| Compound | Space group | Theory | Remark | Bulk-to-shear modulus ratio | Longitudinal wave velocity [km s⁻¹] | Speed of sound (transverse waves) [km s⁻¹] | Debye-averaged speed of sound [km s⁻¹] | T_Debye [K] | Minimum lattice thermal conductivity [W/m-K] |
|---|---|---|---|---|---|---|---|---|---|
| Pt₂CuAu | R-3m | DFT-r2SCAN | metallic, and in good metals electrons carry most of the heat | 3.69 | 3.99 | 1.78 | 2.01 | 243 | 0.69 |